Formula & Space group & System & Method & Result & experiment \\
\hline
LuScTe2BrCl & Pmm2 & +1.5% biaxial strain in the (001) plane & HSE06+D3 & lattice constant a 4.070 Å; lattice constant b 5.993 Å; lattice constant c 8.047 Å; density 4.995 g/cm³; mean distance to the nearest neighbour 2.760 Å; shortest distance from Lu to its first shell of neighbours 2.761 Å & - \\
AuAlS2 & R-3m & -1% biaxial strain in the (0001) plane & r²SCAN & lattice constant a 3.501 Å; lattice constant c 21.47 Å; density 6.294 g/cm³; mean distance to the nearest neighbour 2.323 Å; shortest distance from Al to its first shell of neighbours 2.392 Å; longest distance from Al to its first shell of neighbours 2.392 Å & - \\
hexagonal AuZn$_{4}$Zr & P6/mmm & biaxially strained by +1.6% in the (11-20) plane & r²SCAN & lattice constant a 4.333 Å; lattice constant c 6.097 Å; density 9.339 g/cm³; mean distance to the nearest neighbour 2.616 Å; shortest distance from Zr to its first shell of neighbours 2.917 Å; longest distance from Zr to its first shell of neighbours 3.048 Å & - \\
triclinic Ag$_{4}$O$_{3}$S$_{3}$ & P1 & biaxially strained by +2% in the (100) plane & r²SCAN & lattice constant a 4.045 Å; lattice constant b 6.060 Å; lattice constant c 7.472 Å; density 5.685 g/cm³; mean distance to the nearest neighbour 2.120 Å; shortest distance from Ag to its first shell of neighbours 1.996 Å & - \\
Al2CO & P-4m2 & - & r²SCAN & lattice constant a 3.272 Å; lattice constant c 4.133 Å; density 3.075 g/cm³; mean distance to the nearest neighbour 1.924 Å; shortest distance from Al to another atom 1.912 Å & Al2CO (wurtzite type, P63mc): density = 3.09 g/cm³ (X-ray density, x-ray diffraction) \\
SrAu4Sb & F-43m & - & PBEsol & lattice constant a 7.954 Å; density 13.16 g/cm³; mean distance to the nearest neighbour 2.972 Å & - \\
orthorhombic AgCuFr$_{2}$S$_{4}$Ti & C222 & -2% uniaxial deformation along [010] & r²SCAN & lattice constant a 6.113 Å; lattice constant b 13.95 Å; lattice constant c 5.747 Å; density 5.378 g/cm³; mean distance to the nearest neighbour 2.614 Å; shortest distance from S to its first shell of neighbours 2.285 Å & - \\
monoclinic ordered In$_{0.75}$Ga$_{0.25}$Se$_{0.25}$S$_{0.75}$ & Pm & - & HSE06 & lattice constant a 5.079 Å; lattice constant b 3.913 Å; lattice constant c 10.37 Å; density 4.750 g/cm³; mean distance to the nearest neighbour 2.473 Å; β of the conventional cell 90.18 ° & - \\